Calculated properties

4H-SiC (P6₃mc), nitrogen-hydrogen pair (N_C–Hᵢ), in its lowest form at each charge by r2SCAN (remark: not checked against measurements) → relaxation volume (charge 0) -0.1 Å³, slope of the formation energy with tensile biaxial strain in the (001) plane (charge 0) 25 meV/%, slope of the formation energy with tensile strain under uniaxial stress along [100] (charge 0, minimum over orientations) -1 meV/%, slope of the formation energy with tensile strain under uniaxial stress along [100] (charge 0, maximum over orientations) 32 meV/%
α-quartz GeO₂, indium at an interstitial site, in the lowest form on its migration path by r2SCAN (remark: a rival form or path lies close; not checked against measurements) → relaxation volume (charge +3, Fermi level at the valence band top) 6.0 Å³, relaxation volume (charge +3, Fermi level at the conduction band bottom) 26.0 Å³